DFT results

Q: What does r2SCAN give for Li₃IrH₂ (P3̄m1)?
A: The magnetization M is 0.00 μB/atom.

Task: estimate the r2SCAN result for LuNiOsH6 (R3m) (remark: the magnetic order is undecided).
Answer: magnetization M 0.00 μB/atom

Q: What does optB86b-vdW give for SrSbI (P4/nmm)?
A: The magnetization M is 0.00 μB/atom.

Task: estimate the LDA result for Ba₂Pt₂I (P6₃/mmc).
Answer: magnetization M 0.00 μB/atom

Q: What does r2SCAN give for NaAlTi₃O₈ (Cm)?
A: The magnetization M is 0.00 μB/atom.

Task: estimate the r2SCAN result for NaTaB₂O₆ (Pna2₁).
Answer: magnetization M 0.00 μB/atom

Q: What does PBEsol give for Ti(SeO₃)₂ (P2₁)?
A: The magnetization M is 0.00 μB/atom.

Task: estimate the r2SCAN result for ZnTiN₂ (I4̄2d).
Answer: magnetization M 0.00 μB/atom